DFT results

Formula & System & Theory & Remark & Result \\
\hline
a-InGaZnO (In:Ga:Zn = 1:4:1) & Ga atom (bonded to 4 O; 3.84 Å from the defect) at interstitial H (charge +1; as a hydroxyl; nearest metals Zn at 2.4 Å, In at 2.7 Å, In at 2.8 Å, Zn at 2.9 Å and Ga at 3.2 Å) & HSE06 on r²SCAN geometries & such values missed their lab check; a learned potential made the glass & quadrupole coupling C_Q of ⁷¹Ga 13.5 MHz \\
amorphous In-Ga-Zn oxide (In:Ga:Zn = 1:2:1) & Ga atom (bonded to 4 O at 1.80 to 1.88 Å), defect-free, quenched sample 8 & HSE06 on r²SCAN geometries & such values missed their lab check; a learned potential made the glass; the sign means little, as η is near 1 & quadrupole coupling C_Q of ⁷¹Ga -20.4 MHz \\
a-GaZnO (Ga:Zn = 1:1) & Ga atom (bonded to 4 O; 2.06 Å from the defect) at an O vacancy (charge +2; the missing O was bonded to 2 Ga and 1 Zn; nearest metals Zn at 1.5 Å, Ga at 2.1 Å, Ga at 2.9 Å, Zn at 3.1 Å and Ga at 3.3 Å) & HSE06 on r²SCAN geometries & such values missed their lab check; a learned potential made the glass; includes a lasting rearrangement of the glass & quadrupole coupling C_Q of ⁷¹Ga 15.7 MHz \\
amorphous Ga2O3 & Ga atom (bonded to 4 O at 1.82 to 1.88 Å) (the lower in coupling of 2 such), defect-free, quenched sample 6 & r2SCAN & such values missed their lab check; a learned potential made the glass; the sign means little, as η is near 1 & quadrupole coupling C_Q of ⁷¹Ga -11.4 MHz; field-gradient asymmetry η 0.92 \\
a-InGaO (In:Ga = 1:5) & Ga atom (bonded to 4 O; to 5 O without the defect; 2.04 Å from the defect) at an O vacancy (charge +2; the missing O was bonded to 3 Ga; nearest metals Ga at 2.0 Å, Ga at 2.0 Å, Ga at 2.3 Å, Ga at 2.8 Å and Ga at 3.0 Å) & r2SCAN & such values missed their lab check; a learned potential made the glass & quadrupole coupling C_Q of ⁷¹Ga 16.8 MHz; field-gradient asymmetry η 0.85 \\
amorphous In-Ga oxide (In:Ga = 1:1) & Ga atom (bonded to 5 O; 3.94 Å from the defect) at an O vacancy with one H 3.2 Å away (charge -1; as H on metal; the missing O was bonded to 1 In and 2 Ga; the metals nearest to the vacant site are In at 1.7 Å, Ga at 1.7 Å, Ga at 2.2 Å, Ga at 2.6 Å and Ga at 3.5 Å) & LAK on r²SCAN geometries & such values missed their lab check; a learned potential made the glass; metals trap two of the electrons, and in HSE06 such forms are almost never as stable as charge +1; includes a lasting rearrangement of the glass & quadrupole coupling C_Q of ⁷¹Ga 6.0 MHz \\
a-InGaZnO (In:Ga:Zn = 2:3:1) & Ga atom (bonded to 4 O; 2.89 Å from the defect) at interstitial H (charge +1; as a hydroxyl; nearest metals Zn at 2.3 Å, Ga at 2.6 Å, In at 2.6 Å, In at 2.7 Å and Ga at 2.9 Å) & r2SCAN & such values missed their lab check; a learned potential made the glass; the sign means little, as η is near 1 & quadrupole coupling C_Q of ⁷¹Ga 17.9 MHz; field-gradient asymmetry η 0.91 \\
a-InGaO (In:Ga = 1:2) & Ga atom (bonded to 4 O; 3.88 Å from the defect) at an O vacancy (charge 0; the missing O was bonded to 1 In and 2 Ga; nearest metals Ga at 1.2 Å, In at 2.2 Å, Ga at 2.6 Å, Ga at 2.8 Å and Ga at 3.5 Å) & LAK on r²SCAN geometries & such values missed their lab check; a learned potential made the glass & quadrupole coupling C_Q of ⁷¹Ga 19.8 MHz \\
amorphous In-Ga-Zn oxide (In:Ga:Zn = 2:1:1) & Ga atom (bonded to 4 O; 3.45 Å from the defect) at an O vacancy with one H 2.1 Å away (charge -1; as H on metal; the missing O was bonded to 2 In and 1 Ga; the metals nearest to the vacant site are Ga at 1.5 Å, In at 1.7 Å, In at 2.3 Å, Ga at 3.8 Å and In at 3.9 Å) & HSE06 on r²SCAN geometries & such values missed their lab check; a learned potential made the glass; metals trap two of the electrons, and in HSE06 such forms are almost never as stable as charge +1 & quadrupole coupling C_Q of ⁷¹Ga 20.5 MHz \\
a-InGaZnO (In:Ga:Zn = 3:2:1) & Ga atom (bonded to 4 O; to 5 O without the defect; 3.30 Å from the defect) at interstitial H (charge -1; as a hydroxyl; nearest metals Ga at 2.3 Å, Ga at 2.5 Å, In at 2.6 Å, In at 3.1 Å and In at 3.2 Å) & r2SCAN & such values missed their lab check; a learned potential made the glass; metals trap two of the electrons, and in HSE06 such forms are almost never as stable as charge +1; includes a lasting rearrangement of the glass & quadrupole coupling C_Q of ⁷¹Ga -17.4 MHz; field-gradient asymmetry η 0.28 \\
a-GaZnO (Ga:Zn = 5:1) & Ga atom (bonded to 4 O; 3.26 Å from the defect) at an O vacancy (charge +2; the missing O was bonded to 3 Ga; nearest metals Ga at 2.2 Å, Ga at 2.3 Å, Ga at 2.4 Å, Ga at 2.9 Å and Ga at 3.3 Å) & LAK on r²SCAN geometries & such values missed their lab check; a learned potential made the glass & quadrupole coupling C_Q of ⁷¹Ga -20.9 MHz \\
a-GaZnO (Ga:Zn = 2:1) & Ga atom (bonded to 4 O; 3.60 Å from the defect) at an O vacancy (charge +2; the missing O was bonded to 2 Ga and 1 Zn; nearest metals Ga at 2.0 Å, Ga at 2.3 Å, Zn at 2.5 Å, Ga at 3.1 Å and Ga at 3.4 Å) & LAK on r²SCAN geometries & such values missed their lab check; a learned potential made the glass; includes a lasting rearrangement of the glass & quadrupole coupling C_Q of ⁷¹Ga 24.2 MHz \\
a-InGaZnO (In:Ga:Zn = 1:1:2) & Ga atom (with a share of the trapped electrons; neighbours O at 1.87, 1.89 and 1.94 Å; nearest metal Zn at 2.34 Å; 2.52 Å from the defect) at interstitial H (charge -1; as a hydroxyl; nearest metals Ga at 2.3 Å, Zn at 2.5 Å, Ga at 2.5 Å, Ga at 2.8 Å and Zn at 3.0 Å) & HSE06 on r²SCAN geometries & such values missed their lab check; a learned potential made the glass; metals trap two of the electrons, and in HSE06 such forms are almost never as stable as charge +1; includes a lasting rearrangement of the glass & quadrupole coupling C_Q of ⁷¹Ga -23.5 MHz; field-gradient asymmetry η 0.61 \\
a-InGaO (In:Ga = 2:1) & Ga atom (bonded to 5 O; 3.46 Å from the defect) at an O vacancy holding one H (charge -1; as H on metal; the missing O was bonded to 2 In and 2 Ga; nearest metals In at 1.9 Å, Ga at 1.9 Å, Ga at 2.1 Å, In at 2.6 Å and Ga at 3.5 Å) & LAK on r²SCAN geometries & such values missed their lab check; a learned potential made the glass; metals trap two of the electrons, and in HSE06 such forms are almost never as stable as charge +1 & quadrupole coupling C_Q of ⁷¹Ga -20.4 MHz \\
a-InGaZnO (In:Ga:Zn = 1:3:2) & Ga atom (neighbours O at 1.81, 1.85, 1.87 and 1.88 Å; nearest metal Ga at 2.79 Å; 3.96 Å from the defect) at an O vacancy (charge +2; the missing O was bonded to 1 In and 2 Ga; nearest metals In at 2.2 Å, Ga at 2.4 Å, Ga at 2.8 Å, Ga at 2.9 Å and Zn at 3.0 Å) & r2SCAN & such values missed their lab check; a learned potential made the glass & quadrupole coupling C_Q of ⁷¹Ga -22.4 MHz; field-gradient asymmetry η 0.27 \\
amorphous In-Ga-Zn oxide (In:Ga:Zn = 1:3:6) & Ga atom (bonded to 4 O; 3.79 Å from the defect) at interstitial H (charge -1; as a hydroxyl; nearest metals Zn at 2.3 Å, Zn at 2.4 Å, Ga at 2.6 Å, Zn at 2.6 Å and In at 3.0 Å) & r2SCAN & such values missed their lab check; a learned potential made the glass; metals trap two of the electrons, and in HSE06 such forms are almost never as stable as charge +1; includes a lasting rearrangement of the glass & quadrupole coupling C_Q of ⁷¹Ga 19.4 MHz; field-gradient asymmetry η 0.15 \\